Simulation summary

crystal; space group; system; theory; remark; result
WMo3N4; P-6m2; (11-20) surface, 7.1 Å film; PBE; -; DOS near EF (about ±0.2 eV) 0.582 states/eV per atom
Hf1 O6 Si2; C2; -; PBEsol; -; average distance between Si and its 4 nearest neighbours 1.630 Å
Mo2 N4 Ta1 W1; P3m1; Va_Ta⁰, 32-atom supercell, referenced to the pure elements; SevenNet-l3i5 (machine-learned potential); -; E_f 0.83 eV
Ba1 P2 Ru2; I4/mmm; Va_Ru⁰, 25-atom host supercell; PBEsol; -; "average outward relaxation of the first-neighbor shell around the defect -0.093 Å; largest atomic shift in the host crystal 0.105 Å"
costibite (cobalt sulfoantimonide); -; -; PBEsol; doubtful; DOS near EF (about ±0.2 eV) 0.172 states/eV per atom
Mg2 O3 Zn1; P-3m1; -; PBEsol; -; average volume per atom 9.5 Å³/atom
NbWS2Se2; P3m1; neutral W vacancy, 24-atom cell; LDA; -; DOS near EF (about ±0.4 eV) 0.658 states/eV per atom
WNi4; I4/m; (110) surface, 4.0 Å film; PBE; -; DOS near EF (about ±0.2 eV) 1.227 states/eV per atom